First-principles data

DFT-r2SCAN run on WSi₂ (space group #139), F interstitial (Fᵢ), another low-energy site, F with 1 Si and 2 W neighbors, 1.04 Å from the nearest ideal Si lattice position finished: lowest of the three local vibrational mode energies of F (host atoms fixed) = 42 meV, intermediate ħω of the three localized F modes in a rigid host lattice = 53 meV, highest vibrational mode energy ħω of F (host atoms fixed) = 64 meV